DFT (r2SCAN) run on KNaAg2Cl4 (potassium sodium silver chloride) (space group No. 123) (remark: without LO-TO splitting) finished: highest zone-center phonon = 276 cm-1
DFT (r2SCAN) run on KBeScTe3 (potassium beryllium scandium telluride) (space group No. 63) (remark: without LO-TO splitting) finished: highest zone-center phonon = 430 cm-1